Simulation summary

Compound, Symmetry, System, Method, Nitrogen vacancy energy E_vac with the random-phase approximation (RPA) correction [eV]
Si5O2N2, P21, neutral vacancy on the nitrogen sublattice, r2SCAN with the RPA's correction, 5.80